compound; system; method; remark; energy referenced to the wurtzite film [meV per formula unit]
Ca/Ti co-substituted AlN in the layered hexagonal phase, kept flat, with cation-site fractions of 8.33% and 8.33%, respectively; clamped to the wurtzite phase's (0001) plane at +2% biaxial strain, one quasi-random Al40Ca4Ti4N48 cell; DFT (LDA); not checked against measurements; 189.0
Ca/Hf co-substituted AlN in the layered hexagonal phase, kept flat, with cation-site fractions of 16.7% and 16.7%, respectively; clamped to the wurtzite phase's (0001) plane at 0% biaxial strain, one quasi-random Al32Ca8Hf8N48 cell; DFT-PBEsol; not checked against measurements; 272.9
Mg/Ti co-substituted GaN in the layered hexagonal phase, kept flat, with cation-site fractions of 8.33% and 8.33%, respectively; clamped to the wurtzite phase's (0001) plane at -2% biaxial strain, one quasi-random Ga40Mg4Ti4N48 cell; HSE06 on r2SCAN+rVV10 geometries; not checked against measurements; 571.7
layered hexagonal GaN alloyed with Lu (33.3% of the cation sublattice), flat layers imposed; clamped to the wurtzite phase's (0001) plane at +2% biaxial strain, one quasi-random Ga32Lu16N48 cell; DFT (LDA); not checked against measurements; 240.5
layered hexagonal (held flat) GaN with Mg on 16.7% of the cation sites and Zr on 16.7% of the cation sites; clamped to the wurtzite phase's (0001) plane at -2% biaxial strain, one quasi-random Ga32Mg8Zr8N48 cell; DFT (LDA); not checked against measurements; 443.2
layered hexagonal GaN alloyed with In (8.33% of the cation sublattice), flat layers imposed; clamped to the wurtzite phase's (0001) plane at +3% biaxial strain, one quasi-random Ga44In4N48 cell; HSE06 on r2SCAN+rVV10 geometries; not checked against measurements; 434.0
Ca/Zr co-substituted GaN in the layered hexagonal phase, kept flat, with cation-site fractions of 8.33% and 8.33%, respectively; clamped to the wurtzite phase's (0001) plane at 0% biaxial strain, one quasi-random Ga40Ca4Zr4N48 cell; DFT-PBEsol; not checked against measurements; 409.7
layered hexagonal (held flat) Al0.75Sc0.25N with O on 6.25% of the anion sites and compensating vacancies on 2.08% of the cation sites; clamped to the wurtzite phase's (0001) plane at +3% biaxial strain, one quasi-random Al35Sc12N45O3 cell; r2SCAN+rVV10; not checked against measurements; 108.7
Mg/Ti co-substituted AlN in the layered hexagonal phase, kept flat, with cation-site fractions of 16.7% and 16.7%, respectively; clamped to the wurtzite phase's (0001) plane at -1% biaxial strain, one quasi-random Al32Mg8Ti8N48 cell; r2SCAN+rVV10; not checked against measurements; 327.3
Zn/Ti co-substituted AlN in the layered hexagonal phase, kept flat, with cation-site fractions of 8.33% and 8.33%, respectively; clamped to the wurtzite phase's (0001) plane at +3% biaxial strain, one quasi-random Al40Zn4Ti4N48 cell; DFT (r2SCAN); not checked against measurements; 169.8
Mg/Zr co-substituted AlN in the layered hexagonal phase, kept flat, with cation-site fractions of 16.7% and 16.7%, respectively; clamped to the wurtzite phase's (0001) plane at -1% biaxial strain, one quasi-random Al32Mg8Zr8N48 cell; DFT (r2SCAN); not checked against measurements; 328.1
layered hexagonal (held flat) AlN with Zn on 16.7% of the cation sites and Si on 16.7% of the cation sites; clamped to the wurtzite phase's (0001) plane at +3% biaxial strain, one quasi-random Al32Zn8Si8N48 cell; DFT-PBEsol; not checked against measurements; 283.6